Calculated properties

r2SCAN run on IrPtIn2 (space group P4/mmm) finished: number of electrons in occupied 5p states per In atom = 2.1, occupied In 5p band centre relative to EF = -4.79 eV
r2SCAN run on Sc6GeTe2Se3 (space group C2/m, #12) finished: interband ε2 at 3 eV = 6.8, interband ε2 at 5 eV = 8.3
r2SCAN+U run on CsCeZn2Br8 (space group R-3, #148) finished: electron density-of-states effective mass = 24 m₀, conduction-band effective DOS at 300 K = 3e+21 cm⁻³, E(next same-spin CB) − E(lowest CB) = 0.00 eV, separation between the spin-up and spin-down conduction band minima = 0.85 eV, hole density-of-states effective mass = 20 m₀, effective density of states for holes at T = 300 K = 2.3e+21 cm⁻³
r2SCAN run on WAl5 (space group R-3c, #167) finished: Fermi-level density of states g(EF) in the presence of SOC = 0.23 per eV per atom, E_coh with spin-orbit coupling = 4.42 eV per atom
r2SCAN run on Sc2TaRh3 (space group Cmmm, #65) finished: formation enthalpy = -0.82 eV per atom
r2SCAN run on Ni4S (space group P-421c) finished: L* value = 76, CIELAB red-green coordinate a* = -1, CIELAB b* = 1, CIELAB chroma C* = 1
r2SCAN run on Sc3RuGe3 (space group C2/m) finished: avg. Im ε_inter for λ from 800 to 2500 nm = 29
r2SCAN run on Sc4AuC2P (space group P-6m2) finished: D(EF) = 0.20 per eV per atom
r2SCAN run on CrNiRu (space group P21/m, #11) finished: cell volume per atom = 12.2 Å³/atom
r2SCAN run on Y3Ir2PdIn3 (space group P-62m) finished: reflectance at a wavelength of 450 nm = 50 %, reflectance at a wavelength of 550 nm = 50 %, reflectance at a wavelength of 633 nm = 46 %, reflectance at a wavelength of 650 nm = 46 %
r2SCAN+rVV10 run on BaLa4Te5 (space group C2/m, #12) finished: D(EF) = 0.60 per eV per atom
r2SCAN run on Tl2OsO2F4 (space group C2/m, #12) finished: number of electrons in occupied 6s states per Tl atom = 1.9, mean energy of the filled thallium 6s states measured from the valence band edge = -3.03 eV, number of electrons in occupied 6p states per Tl atom = 0.4, mean energy of the filled thallium 6p states measured from the valence band edge = -4.52 eV, number of electrons in occupied 5d states per Os atom = 5.1, mean energy of the filled osmium 5d states measured from the valence band edge = -4.71 eV